## K3YF6 (P21/c)
r²SCAN+rVV10 results
volume per atom: 18.1 Å³/atom

## ZnMn4Fe2O7 (C2/m, no. 12)
r²SCAN+U results
maximum magnetic moment on an individual atom: 4.24 Bohr magnetons
magnetic polarization J: 0.00 T
energy by which FM order is favored over the best competing order: -53 meV per magnetic atom